With r2SCAN, we obtain for Ta migration by the vacancy mechanism in Al3Sc (Pm-3m) (on Al's site, paired with a vacancy of Al) (remark: not checked against measurements) a solute-vacancy binding energy (positive if they attract) of 0.10 eV.

With transition-state theory on HSE06-D3(BJ)//r2SCAN+rVV10, we obtain for the etch step (*Si)3Si(OH) + H2O(g) + H2O(g) → (*Si)2Si(OH)2 + *SiH + H2O(g) (H2O breaking the Si-Si back bond, with a second H2O as the proton's relay) on Si(111) surface with each topmost Si atom bonded to one H atom (in-plane cell area of 1.15 nm²) (remark: r2SCAN+rVV10 missed its lab check on barriers) a log10 of the rate constant of crossing the barrier in s⁻¹ (from the adsorbed state, 25 °C) of -31.2, a log10 of the rate constant of crossing the barrier in s⁻¹ (from the adsorbed state, 250 °C) of -13.3 and a log10 of the rate constant of crossing the barrier in s⁻¹ (from the adsorbed state, 600 °C) of -3.8.

Calculations on wurtzite Al0.75Sc0.25N with Be on 8.33% of the cation sites and O on 8.33% of the anion sites (stress-free, Al32Sc12Be4N44O4 SQS supercell, one configuration, monodomain) with LDA (remark: the same calculation in r2SCAN+rVV10 missed its lab check) yield a piezoelectric constant d33 of 21.1 pm/V, a piezoelectric constant d31 of -7.3 pm/V, a piezoelectric constant d15 of -2.2 pm/V and a piezoelectric constant d33,f of a clamped film (along c) of 12.86 pm/V.

Calculations on the gas-phase reaction Se(SiMe3)2 + H2O → Se(SiMe3)(OH) + SiHMe3 with transition-state theory on PBE0-D3(BJ) (remark: not checked against measurements; the barrier from the reactants' complex may be much higher) yield a log10 of the rate per molecule in s⁻¹ under 100 Pa of the co-reactant (200 °C) of -38.8, a log10 of the rate per molecule in s⁻¹ under 100 Pa of the co-reactant (300 °C) of -31.4 and a log10 of the rate per molecule in s⁻¹ under 100 Pa of the co-reactant (400 °C) of -26.3.

With r2SCAN, we obtain for boron substituting for silicon in β-Si3N4 (q = -1) (remark: such values missed their lab check) an initial-state N 1s binding-energy shift from the perfect crystal (mean over 4 atoms 1.6 Å from the defect's centre) of -0.91 eV, an initial-state N 1s binding-energy shift from the perfect crystal (one atom 3.2 Å from the defect's centre) of -0.66 eV, an initial-state N 1s binding-energy shift from the perfect crystal (one atom 3.3 Å from the defect's centre) of -0.62 eV and an initial-state N 1s binding-energy shift from the perfect crystal (one atom 3.4 Å from the defect's centre) of -0.59 eV.

Calculations on the gas-phase reaction Al(OMe)3 + H2S → Al(OMe)2(SH) + MeOH with transition-state theory on r2SCAN-D4//PBE0-D3(BJ) (remark: not checked against measurements; the saddle lies below the separated products; the reactants first form a complex; the barrier from the reactants' complex may be much higher) yield a log10 of the rate per molecule in s⁻¹ under 100 Pa of the co-reactant (200 °C) of 5.7, a log10 of the rate per molecule in s⁻¹ under 100 Pa of the co-reactant (300 °C) of 5.7 and a log10 of the rate per molecule in s⁻¹ under 100 Pa of the co-reactant (400 °C) of 5.2.

With LAK on r2SCAN geometries, we obtain for a Ga atom (bonded to 4 O; 2.73 Å from the defect) at an O vacancy (charge +2; the missing O was bonded to 2 Ga; nearest metals Ga at 2.4 Å, Ga at 2.7 Å, Ga at 3.0 Å, Ga at 3.3 Å and Ga at 3.5 Å) in Ga2O3 in the amorphous state (remark: such values missed their lab check; a learned potential made the glass) a quadrupole coupling C_Q of ⁷¹Ga of -27.9 MHz.

Calculations on the gas-phase dissociative electron attachment e⁻ + RuMeF → RuF⁻ + CH3 with B2GP-PLYP-D3(BJ)//ωB97X-D3(BJ) (remark: not checked against measurements) yield a thermochemical threshold energy at 0 K of 1.15 eV.

With r2SCAN-D4//ωB97X-D3(BJ), we obtain for the gas-phase dissociative ionization e⁻ + Hf(OMe)4(OH2) → Hf(OMe)3(OH2)⁺ + OCH3 + 2 e⁻ (remark: not checked against measurements) a thermochemical threshold energy at 0 K of 9.40 eV.

Calculations on AlMe3 adsorbed on bare Al(111) (molecular adsorption, coverage 0.91 nm⁻²) with r2SCAN+rVV10 yield a shortest bond from adsorbate Al to surface Al of 3.03 Å and a largest change in Al-C bond length on adsorption of 0.036 Å.

With PBE0-D3(BJ), we obtain for the gas-phase reaction TeH(NMe2) → Te + HNMe2 a magnitude of the transition state's imaginary frequency of 1435 cm-1, a Te-H distance in the transition state (breaking bond) of 1.741 Å, a Te-N distance in the transition state (breaking bond) of 2.161 Å and a N-H distance in the transition state (forming bond) of 1.538 Å.

Calculations on Te(SH)2(g) dissociating to Te(SH)(g) and SH(g) with PBE0-D3(BJ)//ωB97X-D3(BJ) (remark: not checked against measurements) yield a bond dissociation energy at 0 K of 2.21 eV.